Calculations on a neutral N vacancy (site 2 of 2) in Sc2N (R-3m) (24-atom cell) with GGA-PBEsol yield a near-Fermi-level density of states (DOS, window half-width ≈ 0.4 eV) of 0.928 states/eV per atom.